DFT results

Crystal & Symmetry & Case & Theory & Remark & Result \\
\hline
OSG (SiCOH) with one methyl group per three Si atoms (modeled as Si₃₀C₁₀O₅₅H₃₀) & - & one H2 molecule & transition-state theory on r2SCAN on r2SCAN+rVV10 geometries & not checked against measurements; the glass is a bond-switching model; uncertain by an order of magnitude or more; a real film may be far more permeable; in some cells the gas only turns or shifts at the saddle, or the top is approximate, as no saddle converged & log10 of the permeability in mol/(m s Pa) (dilute gas, 25 °C, median over 5 cells) -17.4; log10 of the permeability in mol/(m s Pa) (dilute gas, 200 °C, median over 5 cells) -15.5; log10 of the permeability in mol/(m s Pa) (dilute gas, 400 °C, median over 5 cells) -14.6 \\
reaction of adsorbed Rh(CH₂CHCH₂) with adsorbed H to give adsorbed Rh and adsorbed CH₃CHCH₂ on Al/Rh-terminated RhAl(110) & - & - & harmonic transition-state theory on rev-vdW-DF2 & this method missed its lab check on barriers; the saddle is only one stage's, and another may be higher; DFT didn't follow the whole path & log10 of the forward rate constant in s⁻¹ (200 °C, per site at unit coverages) 4.2; log10 of the forward rate constant in s⁻¹ (300 °C, per site at unit coverages) 5.7; log10 of the forward rate constant in s⁻¹ (400 °C, per site at unit coverages) 6.8; log10 of the backward rate constant in s⁻¹ (300 °C, per site at unit coverages) 10.1 \\
bond-cleaving attack of F⁻ in water on the Sn–N bond of Sn(OH)₃-NHSn(OH)₃ (a model cluster for an oxidized Sn nitride surface) & - & plus 3 explicit H2O, etchant conc. 1 M, route beginning with attachment of the incoming group to the metal & ωB97M-V/SMD//B3LYP-D4 & this method missed its lab check; the change with temperature is unreliable; the metal has fewer neighbors than in many solids, so may react far more easily than its film; the metal may hold too few waters; ωB97M-V's barriers on metals are below measured ones; forms with a further bridge, which can be much lower, were left out & Gibbs energy barrier at 80 °C (largest rise from the reactants or any minimum reached first) 72.4 kJ/mol; log10 of the Eyring rate per bond in s⁻¹ (80 °C, 1 mol/L of etchant) 2.2 \\
dissociation of adsorbed SiCl₃N(C(CH₃)(NCH(CH₃)₂))(CH(CH₃)₂) into adsorbed iPr-amd and adsorbed SiCl₃ on Ni/Si-terminated NiSi(111) & - & iPr-amd: N,N'-diisopropylacetamidinate & harmonic transition-state theory on RPBE//rev-vdW-DF2 & a lower, chelated state may have been missed; only an estimate, as no saddle converged; the reactant is unbound in this method, so this means little & log10 of the forward rate constant in s⁻¹ (200 °C) -2.7; log10 of the forward rate constant in s⁻¹ (300 °C) 0.1; log10 of the forward rate constant in s⁻¹ (400 °C) 2.0 \\
polar orthorhombic (Pca21) Hf0.5Zr0.5O2 with N on 3.12% of the anion sites and compensating vacancies on 1.56% of the O sites & - & (001) film at +2% biaxial strain, one quasi-random Hf16Zr16O61N2 cell, single domain, axis 1 the long one and 3 along the polarization as counted from fluorite & LDA & not checked against measurements & elastic constant C11 330 GPa; elastic constant C22 378 GPa; elastic constant C33 364 GPa; elastic constant C23 122 GPa; elastic constant C13 104 GPa; elastic constant C12 114 GPa \\
amorphous Al2O3 with 7.2 OH per nm² & - & full inhibitor layer of isopropanol (bound by iPrOH + OH* → C3H7O* + H2O), 1.11 nm² cell, 3.6 molecules per nm² & r2SCAN+rVV10 & this method missed its lab check on layers' densities and losses; one patch of a glass that a learned potential made; the slab has a lower form & mean reaction energy per molecule -0.21 eV; reaction energy of putting back the most weakly held molecule -0.12 eV \\
single gas-phase pair of neutral Fe atoms & - & lowest electronic state found, classical scattering by the repulsive part of the potential, Fe striking Fe at rest, by laboratory energy & scalar-relativistic r2SCAN & not checked against measurements & nuclear stopping cross section (at 200 eV) 289 eV Å²; nuclear stopping cross section (at 600 eV) 552 eV Å²; nuclear stopping cross section (at 2000 eV) 1020 eV Å²; nuclear stopping cross section (at 6000 eV) 1620 eV Å² \\
LuGa3 & Pm-3m & - & r2SCAN + Boltzmann transport & this method missed its lab check & electron mean free path at 295 K, as ρλ over the phonon-limited resistivity 7.25 nm; current-weighted electron mean free path at 295 K 8.01 nm \\